Relaxed structures from a DFT study of these cases:
- a Ga vacancy with added 3 H near the interface of amorphous Al2O3 on amorphous InGaZnO4
- a Ga vacancy near the interface of amorphous Al2O3 on amorphous InGaZnO4

They can include metastable forms and reference structures, such as a clean host or a free molecule. Learned potentials proposed many of the starting structures, and made any amorphous part.

A periodic cell (Al52Ga19H3In20O158Zn20, charge +3, net moment 1 μB), relaxed in r2SCAN:
272
Lattice="11 0 0 0 11 0 0 0 25.6374" pbc="T T T"
O 7.544 9.434 0.249
O 0.27 9.898 0.233
Ga 8.31 3.687 0.291
In 2.566 3.862 0.508
Zn 6.935 0.211 0.707
Zn 3.543 0.488 0.657
O 5.702 7.153 0.746
Ga 5.671 5.221 1.03
In 9.406 9.063 1.006
O 8.979 5.246 1.119
In 10.939 6.099 1.069
In 3.524 7.425 1.117
O 1.368 7.692 1.14
O 5.805 3.14 1.17
O 3.826 5.301 1.363
O 9.09 2.592 1.59
O 3.146 2.109 1.75
Zn 10.981 2.87 1.679
O 3.287 9.858 1.687
O 0.415 0.94 1.768
Zn 1.426 9.619 1.826
O 0.929 4.471 2.181
O 5.762 0.19 2.426
O 9.709 7.48 2.441
O 8.763 10.547 2.463
Ga 5.575 2.037 2.553
O 6.376 5.412 2.812
Zn 8.51 5.754 2.949
Ga 10.335 0.264 3.087
O 4.205 7.698 3.103
Zn 8.678 2.824 3.419
Ga 2.73 1.953 3.525
O 0.42 9.712 3.511
In 4.177 9.872 3.555
O 6.999 2.075 3.792
O 1.208 6.738 3.805
Zn 4.926 4.631 3.906
Ga 1.419 4.885 3.941
In 6.077 7.258 3.926
Ga 10.798 7.914 3.852
O 4.494 2.628 3.983
In 7.311 10.917 4.12
O 9.308 4.388 4.349
O 10.004 1.459 4.447
O 1.53 2.998 4.383
O 2.868 0.397 4.527
Zn 3.015 7.073 4.578
O 5.951 9.313 4.577
O 3.211 5.111 4.664
O 7.953 6.839 4.722
Zn 1.517 9.898 5.149
O 3.103 8.833 5.316
Zn 10.751 3.188 5.351
Ga 5.759 2.407 5.459
O 6.183 4.212 5.477
O 8.72 10.137 5.452
O 10.526 8.092 5.619
O 5.177 6.759 5.833
O 0.763 4.866 5.898
In 8.13 5.026 5.948
O 6.573 0.885 5.965
In 8.544 8.242 6.333
In 9.831 0.569 6.449
In 2.65 4.031 6.467
In 4.897 8.666 6.548
Zn 2.819 0.863 6.616
Zn 0.064 6.486 6.592
O 4.279 2.599 6.755
O 0.758 10.646 6.765
O 9.744 2.688 7.008
Zn 5.485 5.272 7.082
O 1.696 2.374 7.296
O 9.192 6.341 7.273
O 4.294 10.588 7.263
O 6.875 8.775 7.504
O 1.259 7.534 7.645
In 6.566 10.853 7.753
O 7.195 4.56 7.894
O 3.696 5.283 7.96
Ga 0.783 9.246 8.023
O 8.547 0.503 8.143
Zn 2.865 7.139 8.421
In 8.066 2.648 8.53
Ga 4.422 2.255 8.572
O 6.17 1.761 8.746
In 0.214 3.03 8.66
O 4.397 8.233 8.712
O 10.061 9.161 8.739
Zn 8.558 5.582 9.003
Ga 3.898 10.094 9.08
O 2.037 9.699 9.306
O 3.46 0.931 9.368
O 10.969 1.22 9.64
O 9.434 3.875 9.586
O 5.757 10.227 9.784
O 1.657 3.925 9.911
Ga 3.819 5.092 9.866
Zn 1.65 0.478 9.958
In 6.134 8.085 10.041
In 9.41 10.988 10.021
O 4.3 3.341 10.073
O 8.044 7.17 10.076
Ga 9.736 8.019 10.14
O 5.411 6.006 10.268
O 2.558 6.435 10.305
Zn 6.192 1.043 10.629
O 8.084 1.528 10.594
H 5.995 5.479 10.831
O 10.428 6.545 10.917
H 2.934 6.995 11.026
Ga 2.771 2.927 11.127
O 9.637 9.442 11.369
In 0.974 5.284 11.496
O 2.09 1.365 11.687
In 9.176 2.807 11.782
H 3.059 0.01 11.902
O 3.323 10.056 11.917
Zn 8.772 6.3 12.04
O 5.943 8.446 12.105
O 2.981 4.432 12.172
O 5.252 1.166 12.251
O 10.969 3.597 12.284
O 8.135 4.577 12.347
Zn 5.199 10.211 12.541
O 3.032 7.543 12.581
O 10.078 1.026 12.817
Ga 0.876 1.301 13.074
Ga 9.849 9.098 13.179
Ga 2.236 9.282 13.245
O 8.51 7.753 13.317
O 3.928 7.02 13.389
O 0.58 8.348 13.363
O 0.559 5.645 13.568
Ga 5.954 2.06 13.654
Zn 4.107 4.686 13.651
O 7.8 2.25 13.753
O 5.843 3.899 13.83
Ga 6.787 8.329 13.759
Al 7.754 4.117 14.022
O 1.518 10.83 13.977
Al 0.099 4.028 14.099
O 6.428 10.132 14.125
O 1.128 2.598 14.288
Al 0.658 7.033 14.577
O 9.574 9.967 14.741
In 9.292 1.071 14.841
O 9.458 3.851 14.827
O 3.188 9.176 14.907
O 7.508 5.616 15.013
O 5.364 1.458 15.338
O 5.796 7.605 15.27
O 4.195 5.71 15.398
Al 3.788 7.54 15.4
O 2.092 6.791 15.512
O 3.155 3.46 15.744
O 10.311 7.242 15.659
Al 2.081 10.432 15.667
Al 6.239 10.931 15.678
Al 5.902 5.725 15.855
O 0.726 4.309 16.018
Al 8.736 6.493 16.022
Al 1.464 2.538 16.052
Al 2.47 5.093 16.078
Al 9.93 8.974 16.214
O 7.848 0.348 16.259
O 2.347 1.034 16.279
O 10.598 1.91 16.414
Al 4.652 2.766 16.393
O 8.26 8.216 16.38
O 0.623 9.618 16.35
Al 9.838 3.583 16.664
O 5.837 4.085 16.696
O 5.578 9.745 16.795
Al 6.6 8.23 16.952
O 8.96 5.156 17.186
O 8.133 2.818 17.259
O 3.956 7.69 17.294
O 6.658 6.386 17.404
Al 7.322 4.332 17.631
O 2.825 10.17 17.61
Al 7.929 1.171 17.813
O 2.527 5.26 17.83
O 4.353 1.981 17.92
Al 4.273 9.318 17.889
O 1.595 2.61 18.019
Al 2.699 1.086 18.122
Al 1.083 9.593 18.058
Al 2.777 6.891 18.389
O 10.205 9.103 18.425
O 10.375 3.523 18.479
Al 10.944 1.797 18.633
Al 1.188 4.32 18.648
O 1.422 7.97 18.592
O 6.515 0.54 18.663
O 9.386 0.81 18.735
O 6.776 8.51 18.73
O 0.954 0.211 18.792
O 0.151 5.763 18.877
Al 9.492 5.059 19.212
Al 7.237 6.787 19.17
O 7.504 4.748 19.34
O 8.979 6.853 19.333
Al 10.728 7.446 19.264
Al 5.158 1.533 19.474
Al 9.51 10.282 19.616
O 4.585 9.343 19.66
Al 6.419 9.976 19.817
O 3.393 0.894 19.855
O 3.508 6.726 19.971
O 1.914 4.241 20.342
O 0.496 1.905 20.417
O 5.995 6.395 20.387
O 6.016 2.813 20.465
O 8.04 10.179 20.511
Al 1.018 0.187 20.697
Al 6.189 4.626 20.808
Al 4.883 7.762 20.781
O 2.13 9.761 20.849
O 5.6 0.362 20.893
O 9.805 4.703 20.931
Al 3.805 10.503 20.95
O 0.141 7.484 20.993
O 10.504 10.317 21.03
Al 2.98 5.466 21.088
Al 1.322 2.989 21.469
O 6.232 8.796 21.478
O 4.409 4.577 21.674
Al 6.619 1.664 21.829
Al 0.074 5.785 21.807
Al 1.702 8.168 21.774
O 3.639 8.192 22.043
Al 7.632 9.621 22.143
O 8.29 2.326 22.249
O 1.835 6.264 22.167
O 7.223 4.835 22.318
Al 8.916 4.175 22.387
O 1.013 0.466 22.511
O 2.713 2.439 22.492
O 0.433 3.936 22.632
Al 10.643 10.223 22.843
O 3.895 10.921 22.768
Al 4.156 3.353 22.932
O 7.024 0.095 23.032
O 9.095 9.062 22.983
O 5.625 2.38 23.144
O 9.798 5.917 23.082
Al 2.483 0.835 23.3
O 0.812 8.86 23.27
Al 6.607 5.721 23.727
O 5.05 6.408 23.712
Al 9.28 7.439 23.744
Al 4.152 7.871 23.674
Al 5.377 10.787 23.75
Al 8.701 1.673 23.863
O 10.025 0.515 24.181
O 9.336 3.505 24.222
O 7.598 7.13 24.23
Al 0.124 3.889 24.328
O 5.366 9.088 24.272
O 4.051 3.417 24.707
O 2.842 8.03 24.813
O 2.147 0.516 24.963
Al 5.716 2.586 25.025
Al 1.055 8.383 25.002
O 6.699 4.556 25.115
O 7.51 1.913 25.187
O 1.031 5.113 25.189
O 10.285 7.642 25.197
Al 6.537 8.162 25.23
O 5.212 0.756 25.255
O 0.626 2.564 25.39
Al 0.443 0.727 25.506

A periodic cell (Al52Ga19H3In20O158Zn20, charge +4), relaxed in r2SCAN:
272
Lattice="11 0 0 0 11 0 0 0 25.6374" pbc="T T T"
O 0.252 9.895 0.232
Ga 8.301 3.68 0.282
O 7.528 9.436 0.257
In 2.562 3.862 0.514
Zn 3.528 0.483 0.644
Zn 6.916 0.213 0.691
O 5.688 7.157 0.75
Ga 5.666 5.225 1.024
In 9.39 9.057 1.003
O 8.985 5.229 1.12
In 10.937 6.094 1.074
In 3.515 7.423 1.112
O 1.359 7.689 1.146
O 5.796 3.141 1.169
O 3.823 5.297 1.388
O 9.076 2.575 1.583
Zn 10.963 2.868 1.664
O 3.272 9.856 1.678
O 0.413 0.939 1.768
O 3.15 2.1 1.759
Zn 1.411 9.62 1.818
O 0.928 4.447 2.195
O 5.748 0.183 2.43
O 9.696 7.475 2.443
Ga 5.543 2.032 2.542
O 8.753 10.532 2.484
O 6.378 5.42 2.807
Zn 8.501 5.758 2.935
Ga 10.325 0.269 3.077
O 4.201 7.709 3.106
Zn 8.653 2.829 3.401
Ga 2.72 1.948 3.529
O 0.405 9.711 3.506
In 4.175 9.88 3.532
O 6.978 2.077 3.78
O 1.183 6.719 3.807
Ga 10.788 7.913 3.848
Zn 4.906 4.633 3.872
Ga 1.412 4.87 3.949
In 6.075 7.26 3.924
O 4.481 2.631 3.987
In 7.309 10.922 4.117
O 9.295 4.382 4.346
O 1.541 2.982 4.436
O 2.871 0.392 4.536
O 9.98 1.447 4.452
Zn 2.99 7.073 4.547
O 5.934 9.324 4.596
O 3.204 5.115 4.663
O 7.957 6.854 4.72
Zn 1.494 9.906 5.135
Zn 10.714 3.193 5.335
O 3.061 8.819 5.322
Ga 5.769 2.42 5.442
O 6.172 4.229 5.455
O 8.67 10.13 5.509
O 10.553 8.103 5.626
O 5.204 6.771 5.841
O 0.757 4.849 5.917
In 8.111 5.033 5.932
O 6.604 0.912 5.967
In 8.561 8.229 6.332
In 2.651 4.002 6.449
In 9.829 0.566 6.455
In 4.853 8.684 6.497
Zn 2.842 0.863 6.593
Zn 0.068 6.48 6.583
O 4.314 2.607 6.764
O 0.759 10.651 6.763
O 9.786 2.675 7.027
Zn 5.472 5.258 7.062
O 9.182 6.345 7.261
O 4.331 10.605 7.271
O 1.79 2.361 7.407
O 6.867 8.74 7.558
In 6.578 10.863 7.73
O 1.159 7.491 7.777
O 7.205 4.54 7.88
O 3.668 5.296 7.935
Ga 0.774 9.254 8.02
O 8.552 0.5 8.157
Zn 2.815 7.118 8.434
In 8.074 2.635 8.535
Ga 4.427 2.24 8.581
O 4.346 8.226 8.627
In 0.239 3.065 8.675
O 10.048 9.185 8.735
O 6.174 1.727 8.774
Zn 8.594 5.561 8.985
Ga 3.909 10.076 9.082
O 2.044 9.723 9.282
O 3.542 0.9 9.441
O 9.441 3.874 9.588
In 6.244 8.043 9.621
O 10.989 1.255 9.655
Ga 3.844 5.094 9.816
O 5.782 10.127 9.83
Zn 1.681 0.522 9.908
O 1.688 4 9.93
In 9.444 0.004 10.036
O 4.303 3.351 10.075
O 5.49 6.021 10.059
O 8.089 7.174 10.064
Ga 9.799 8.021 10.132
O 2.685 6.486 10.421
Zn 6.208 0.991 10.637
O 8.094 1.521 10.606
H 6.075 5.542 10.664
O 10.461 6.549 10.931
H 3.223 7.043 11.013
Ga 2.774 2.947 11.144
O 9.727 9.443 11.361
In 1.026 5.32 11.551
O 2.121 1.356 11.677
In 9.188 2.815 11.783
O 3.338 9.967 11.927
H 3.037 10.91 11.855
Zn 8.793 6.287 12.023
O 5.295 1.112 12.276
O 10.967 3.631 12.286
O 2.972 4.397 12.251
O 8.126 4.582 12.341
O 5.696 8.178 12.328
O 4.566 7.184 12.43
Zn 5.124 10.207 12.674
O 10.098 1.019 12.795
Ga 0.898 1.288 13.058
O 8.495 7.803 13.23
Ga 9.919 9.102 13.164
O 3.586 7.587 13.342
Ga 2.306 9.24 13.318
O 0.655 8.315 13.368
O 0.57 5.653 13.603
Ga 6 2.038 13.658
O 7.837 2.251 13.747
Zn 4.011 4.442 13.806
O 5.849 3.862 13.851
Al 7.746 4.133 14.019
Ga 6.869 8.275 13.953
O 1.525 10.815 13.963
Al 0.092 4.033 14.105
O 6.438 10.083 14.117
O 1.111 2.589 14.28
Al 0.654 7.032 14.622
O 9.57 9.949 14.718
In 9.312 1.056 14.823
O 9.445 3.897 14.834
O 7.476 5.66 14.984
O 3.182 9.257 15.029
O 5.378 1.433 15.335
O 4.169 5.748 15.317
O 5.757 7.61 15.319
Al 3.766 7.569 15.377
O 2.073 6.832 15.575
O 3.188 3.482 15.675
O 10.275 7.261 15.663
Al 2.038 10.477 15.686
Al 6.25 10.912 15.69
Al 5.863 5.731 15.845
Al 1.429 2.549 16.049
O 0.749 4.317 16.005
Al 8.708 6.489 16.035
Al 2.469 5.117 16.075
Al 9.897 8.992 16.231
O 7.863 0.331 16.251
O 2.344 1.072 16.28
O 8.192 8.229 16.31
O 10.574 1.925 16.385
Al 4.655 2.748 16.385
O 0.582 9.662 16.359
Al 9.785 3.572 16.668
O 5.808 4.098 16.684
O 5.572 9.748 16.81
Al 6.561 8.215 16.995
O 8.091 2.821 17.249
O 8.931 5.152 17.183
O 3.959 7.696 17.3
O 6.651 6.374 17.408
Al 7.287 4.343 17.64
O 2.794 10.202 17.636
Al 7.915 1.171 17.807
O 2.538 5.256 17.827
O 4.337 1.994 17.917
Al 4.238 9.335 17.881
O 1.574 2.622 18.016
Al 2.683 1.103 18.132
Al 1.061 9.608 18.064
Al 2.765 6.9 18.38
O 10.167 9.104 18.403
O 10.347 3.52 18.47
Al 1.184 4.329 18.643
O 1.4 7.977 18.573
O 6.498 0.545 18.652
O 9.369 0.819 18.733
Al 10.925 1.808 18.665
O 6.783 8.502 18.747
O 0.922 0.223 18.802
O 0.138 5.761 18.85
Al 9.482 5.055 19.213
Al 7.229 6.777 19.191
O 7.489 4.753 19.347
O 8.972 6.848 19.323
Al 10.718 7.442 19.254
Al 5.146 1.541 19.474
Al 9.491 10.287 19.613
O 4.575 9.352 19.65
Al 6.403 9.979 19.82
O 3.379 0.91 19.857
O 3.486 6.737 19.969
O 1.9 4.251 20.339
O 0.481 1.914 20.431
O 5.974 6.397 20.393
O 6.001 2.819 20.464
O 8.023 10.191 20.512
Al 1 0.189 20.704
Al 6.166 4.627 20.819
Al 4.865 7.77 20.777
O 2.118 9.766 20.842
O 5.587 0.368 20.888
O 9.8 4.705 20.929
Al 3.792 10.511 20.945
O 0.136 7.48 20.98
O 10.489 10.311 21.024
Al 2.966 5.476 21.089
Al 1.313 3.002 21.473
O 6.216 8.803 21.475
O 4.392 4.582 21.677
Al 6.605 1.67 21.827
Al 0.065 5.787 21.812
Al 1.692 8.17 21.77
O 3.626 8.197 22.042
Al 7.618 9.625 22.142
O 8.276 2.331 22.245
O 1.824 6.271 22.172
O 7.21 4.84 22.32
Al 8.903 4.179 22.386
O 0.996 0.461 22.514
O 2.697 2.441 22.496
O 0.428 3.949 22.635
Al 10.626 10.218 22.841
O 3.881 10.925 22.763
Al 4.139 3.356 22.935
O 7.011 0.1 23.032
O 9.079 9.062 22.983
O 5.61 2.385 23.143
O 9.783 5.92 23.079
Al 2.467 0.835 23.297
O 0.795 8.856 23.267
Al 6.596 5.725 23.729
O 5.038 6.412 23.722
Al 9.267 7.44 23.746
Al 4.138 7.873 23.673
Al 5.362 10.79 23.745
Al 8.687 1.67 23.855
O 10.009 0.513 24.18
O 9.327 3.504 24.219
O 7.586 7.133 24.235
Al 0.115 3.89 24.33
O 5.351 9.092 24.273
O 4.04 3.422 24.711
O 2.827 8.029 24.813
O 2.132 0.511 24.959
Al 5.705 2.59 25.021
Al 1.041 8.38 24.999
O 6.692 4.559 25.116
O 7.496 1.915 25.182
O 1.026 5.107 25.201
O 10.274 7.637 25.199
Al 6.521 8.165 25.229
O 5.199 0.759 25.253
O 0.615 2.56 25.388
Al 0.427 0.724 25.498

A periodic cell (Al52Ga19H3In20O158Zn20, charge +4, net moment 2 μB), relaxed in r2SCAN:
272
Lattice="11 0 0 0 11 0 0 0 25.6374" pbc="T T T"
O 7.559 9.441 0.242
O 0.266 9.894 0.232
Ga 8.313 3.673 0.289
In 2.561 3.865 0.524
Zn 6.943 0.207 0.747
Zn 3.54 0.486 0.673
O 5.696 7.147 0.745
Ga 5.668 5.215 1.045
In 9.409 9.06 1.028
O 8.983 5.238 1.101
In 10.941 6.092 1.074
In 3.518 7.426 1.135
O 1.365 7.693 1.142
O 5.791 3.138 1.175
O 3.823 5.304 1.365
O 9.093 2.584 1.589
O 3.127 2.106 1.748
Zn 10.984 2.861 1.691
O 3.287 9.841 1.684
O 0.407 0.93 1.768
Zn 1.424 9.625 1.838
O 0.938 4.466 2.167
O 5.755 0.188 2.429
O 9.705 7.467 2.441
O 8.748 10.554 2.459
Ga 5.577 2.037 2.564
O 6.38 5.411 2.817
Zn 8.506 5.741 2.944
Ga 10.325 0.26 3.093
O 4.21 7.692 3.112
Zn 8.68 2.819 3.423
Ga 2.727 1.95 3.529
O 0.404 9.704 3.507
In 4.169 9.866 3.564
O 7.001 2.071 3.794
O 1.207 6.731 3.792
Zn 4.929 4.631 3.921
Ga 1.419 4.88 3.939
In 6.08 7.258 3.944
Ga 10.792 7.901 3.856
O 4.491 2.626 3.984
In 7.305 10.916 4.135
O 9.31 4.39 4.34
O 9.997 1.457 4.448
O 1.513 2.995 4.362
O 2.856 0.39 4.52
Zn 3.012 7.067 4.585
O 5.944 9.314 4.587
O 3.209 5.105 4.666
O 7.957 6.842 4.729
Zn 1.503 9.884 5.151
O 3.095 8.829 5.316
Zn 10.757 3.184 5.359
Ga 5.752 2.406 5.466
O 6.184 4.21 5.481
O 8.722 10.132 5.453
O 10.532 8.092 5.622
O 5.171 6.758 5.842
O 0.764 4.867 5.894
In 8.135 5.024 5.946
O 6.569 0.885 5.969
In 8.55 8.242 6.347
In 9.83 0.568 6.449
In 2.65 4.039 6.478
Zn 2.801 0.857 6.616
Zn 0.068 6.485 6.595
In 4.891 8.668 6.555
O 4.269 2.597 6.749
O 0.761 10.649 6.766
O 9.737 2.691 7.007
Zn 5.489 5.273 7.089
O 1.677 2.377 7.275
O 9.198 6.339 7.275
O 4.285 10.59 7.265
O 6.873 8.771 7.519
O 1.264 7.536 7.642
In 6.561 10.851 7.755
O 7.197 4.561 7.894
O 3.7 5.279 7.968
Ga 0.788 9.246 8.023
O 8.545 0.502 8.139
Zn 2.873 7.129 8.405
In 8.064 2.648 8.524
Ga 4.422 2.253 8.562
O 6.169 1.76 8.737
In 0.212 3.031 8.655
O 4.391 8.239 8.714
O 10.058 9.158 8.724
Zn 8.556 5.58 8.998
Ga 3.889 10.099 9.085
O 2.029 9.704 9.315
O 3.448 0.942 9.366
O 9.433 3.875 9.589
O 10.96 1.234 9.659
O 5.748 10.235 9.79
O 1.66 3.922 9.903
Ga 3.823 5.095 9.884
Zn 1.64 0.483 9.96
In 6.139 8.092 10.025
In 9.404 10.99 10.012
O 4.315 3.341 10.06
O 8.049 7.165 10.079
Ga 9.745 8.015 10.123
O 5.412 6.016 10.272
O 2.553 6.446 10.293
Zn 6.189 1.059 10.622
O 8.081 1.532 10.591
H 6.013 5.481 10.809
O 10.435 6.557 10.932
H 2.931 7.016 11.002
Ga 2.786 2.922 11.105
O 9.637 9.439 11.353
In 0.986 5.29 11.482
O 2.096 1.374 11.69
In 9.186 2.826 11.75
H 3.065 0.024 11.899
O 3.329 10.069 11.914
Zn 8.749 6.309 12.011
O 3.013 4.449 12.126
O 5.95 8.451 12.096
O 5.254 1.178 12.249
O 10.971 3.618 12.282
O 8.136 4.581 12.345
Zn 5.214 10.221 12.52
O 3.042 7.555 12.576
O 10.077 1.054 12.812
Ga 0.875 1.316 13.066
Ga 9.851 9.085 13.151
Ga 2.239 9.296 13.231
O 8.511 7.744 13.322
O 3.929 7.03 13.392
O 0.588 8.349 13.357
Ga 5.953 2.075 13.648
Zn 4.141 4.746 13.594
O 0.64 5.633 13.578
Ga 6.788 8.336 13.748
O 7.798 2.264 13.768
O 5.844 3.916 13.836
Al 7.76 4.122 14.018
O 1.502 10.835 13.968
Al 0.104 4.036 14.085
O 6.429 10.134 14.123
O 1.12 2.604 14.296
Al 0.684 7.035 14.567
O 9.567 9.975 14.702
In 9.293 1.083 14.826
O 9.469 3.879 14.83
O 3.178 9.182 14.906
O 7.509 5.609 15.027
O 5.369 1.467 15.334
O 5.803 7.608 15.274
O 4.191 5.713 15.391
Al 3.793 7.55 15.395
O 2.094 6.808 15.545
O 10.322 7.243 15.636
Al 2.064 10.435 15.649
Al 6.247 10.941 15.669
O 3.145 3.458 15.768
Al 5.898 5.729 15.853
Al 8.751 6.49 16
Al 1.466 2.539 16.055
O 0.721 4.311 16.051
Al 2.472 5.094 16.073
Al 9.924 8.977 16.147
O 7.858 0.358 16.256
O 2.337 1.026 16.28
O 10.596 1.916 16.432
Al 4.656 2.774 16.382
O 8.275 8.211 16.382
O 0.604 9.627 16.351
Al 9.855 3.604 16.66
O 5.834 4.095 16.707
O 5.594 9.757 16.802
Al 6.612 8.234 16.948
O 8.986 5.185 17.205
O 8.146 2.842 17.267
O 3.97 7.705 17.288
O 6.664 6.389 17.415
Al 7.33 4.357 17.623
O 2.817 10.165 17.625
Al 7.941 1.188 17.804
O 2.508 5.27 17.834
O 4.358 1.975 17.904
Al 4.281 9.333 17.883
O 1.597 2.598 18.028
Al 2.706 1.085 18.112
Al 1.075 9.597 18.052
Al 2.784 6.906 18.357
O 10.388 3.538 18.488
O 10.208 9.097 18.46
Al 10.944 1.794 18.619
Al 1.192 4.302 18.643
O 1.406 7.959 18.584
O 6.531 0.555 18.67
O 9.387 0.815 18.745
O 6.802 8.517 18.734
O 0.948 0.203 18.805
O 0.167 5.748 19.019
Al 7.242 6.793 19.174
Al 10.716 7.449 19.204
O 7.513 4.758 19.344
Al 9.478 5.028 19.253
O 8.995 6.847 19.393
Al 5.166 1.552 19.454
Al 9.512 10.29 19.625
O 4.598 9.357 19.661
O 3.398 0.917 19.848
Al 6.435 9.987 19.811
O 3.523 6.744 19.938
O 1.939 4.203 20.324
O 0.482 1.899 20.427
O 5.996 6.403 20.39
O 5.997 2.831 20.464
O 8.047 10.19 20.532
Al 1.021 0.185 20.696
Al 6.171 4.636 20.807
Al 4.888 7.774 20.779
O 5.602 0.376 20.89
O 2.169 9.782 20.86
Al 3.84 10.551 20.94
O 9.761 4.621 20.975
Al 2.988 5.457 21
O 0.159 7.505 21.008
O 10.533 10.252 21.031
Al 1.355 2.961 21.465
O 6.224 8.807 21.485
O 4.377 4.591 21.673
Al 6.587 1.667 21.826
Al 0.017 5.647 21.849
Al 1.776 8.267 21.825
O 1.737 6.329 21.985
O 3.638 8.14 22.067
O 8.256 2.295 22.242
Al 7.629 9.617 22.156
O 7.181 4.825 22.328
Al 8.822 4.101 22.403
O 1.014 0.464 22.51
O 2.733 2.409 22.485
O 0.537 3.981 22.637
O 3.906 10.902 22.77
Al 4.149 3.359 22.941
Al 10.639 10.227 22.861
O 9.101 9.043 22.973
O 7.029 0.093 23.051
O 5.615 2.385 23.148
O 9.781 5.924 23.085
Al 2.49 0.817 23.308
O 0.824 8.868 23.275
O 5.029 6.374 23.717
Al 4.17 7.854 23.704
Al 6.593 5.713 23.751
Al 9.264 7.433 23.77
Al 5.379 10.778 23.775
Al 8.658 1.615 23.856
O 10.011 0.493 24.167
O 9.336 3.484 24.175
O 7.582 7.127 24.237
Al 0.121 3.873 24.326
O 5.371 9.076 24.284
O 4.039 3.417 24.711
O 2.831 8.005 24.804
O 2.146 0.5 24.966
Al 5.704 2.584 25.037
Al 1.051 8.381 25.024
O 6.7 4.544 25.122
O 7.504 1.911 25.193
O 1.023 5.109 25.175
O 10.286 7.643 25.199
O 5.209 0.754 25.264
Al 6.545 8.165 25.256
O 0.61 2.549 25.38
Al 0.442 0.72 25.517
